DFT results

Task: estimate the r2SCAN result for the (20-1) facet of niobium(V) oxide (Nb2O5) [C2/m].
Answer: adsorption energy of whole H2 in r2SCAN -0.06 eV

Q: What does r2SCAN give for the (013) facet of indium titanate (In2TiO5) [Pnma]?
A: The surface energy is 1.09 J/m2.

Task: estimate the r2SCAN result for Sr2HfO4(100) surface [P42/ncm].
Answer: surface energy 1.13 J/m2

Task: estimate the r²SCAN+rVV10 result for PbMg(BO3)2 [R-3].
Answer: volume 10.0 Å³/atom

Q: What does r²SCAN+rVV10 give for Ruddlesden–Popper Ba3Sn2O7?
A: The formation energy is -2.64 eV/atom.

Task: estimate the HSE06 result for Sc6WO12 [R-3].
Answer: computed band gap 4.68 eV

Task: estimate the r²SCAN+rVV10, Reuss's bound at 300 K result for Ba3In2O6 [I4/mmm].
Answer: Reuss bulk modulus at 300 K by r2SCAN 98.4 GPa

Q: What does r2SCAN give for Pt9Ag17Al [R3m]?
A: The volume is 16.3 Å³/atom.

Task: estimate the r2SCAN result for TeSO5 [P-1].
Answer: shear modulus 23 GPa and Young's modulus 58 GPa

Q: What does r2SCAN give for Mn9Co8Al18As [C2/m]?
A: The density is 5.49 g/cm³, the energy above competing phases is 98 meV/atom, the cohesive energy is 4.07 eV/atom and the states at Fermi level is 0.37 per eV per atom.

Q: What does r2SCAN give for Cu2ZrSn [Fm-3m]?
A: The density is 8.52 g/cm³, the energy above competing phases is 159 meV/atom, the cohesive energy is 4.35 eV/atom and the states at Fermi level is 0.38 per eV per atom.

Q: What does r2SCAN give for Y6C2N [C2/m]?
A: The magnetic moment is 0.11 μB/atom.